Task: estimate the r2SCANh result for SnCu2MgTe4 (I-42m, tetragonal).
Answer: calculated minimum direct band gap 0.943 eV

Task: estimate the SevenNet-0+D3(BJ) (machine-learned potential) result for TiP2O6F2 (P-3, trigonal).
Answer: volume 13 A^3/atom

Q: What does WC give for AlGaCuPt (F-43m, cubic)?
A: The density of states N(E) averaged over approximately EF ± 0.2 eV is 0.243 states/eV per atom and the ⟨vF⟩ is 10.55 10⁵ m/s.

Task: estimate the rVV10 result for C13H12N2O2 (P-1, triclinic).
Answer: longest H–neighbour distance in the first coordination sphere 1.100 Å

Q: What does DFT-HSE06 give for ZnCa4O5 (I4, tetragonal)?
A: The a is 7.407 Å, the c-axis length is 4.790 Å, the mass density is 3.863 g cm⁻³ and the mean NN distance is 2.247 Å.

Task: estimate the DFT-HSE06 result for Mg3AgFe2 (P4/mmm, tetragonal) (remark: doubtful).
Answer: volume 17 A^3/atom

Task: estimate the DFT-HSE06 result for orthorhombic ZnSiN2.
Answer: volume 10 A^3/atom

Task: estimate the r2SCAN+rVV10 result for h-BN (-4.5% (0001) biaxial strain, out-of-plane dimension fixed) (remark: doubtful).
Answer: mh* (harmonic average over directions) 0.978 m_0

Q: What does DFT-PBEsol give for Au3CuNi2Pt6Ir4 (P1, triclinic) (at the lattice parameters of Co4Pt6Ni2CuAu3)?
A: The density of states N(E) averaged over approximately EF ± 0.4 eV is 1.101 states/eV per atom.

Q: What does DFT-r2SCAN give for Nb (+1.6% (110) biaxial strain, out-of-plane dimension fixed)?
A: The mean NN distance is 2.874 Å, the shortest Nb–X distance (X in the first shell) is 2.874 Å and the longest Nb–neighbour distance in the first coordination sphere is 2.905 Å.

Task: estimate the DFT-PBEsol result for CdMgGe (F-43m, cubic).
Answer: E_form -0.1 eV/atom

Task: estimate the PET-OMat-S (machine-learned potential) result for Ga5Al3Sb5As3 (Pm).
Answer: E_form -0.1 eV/atom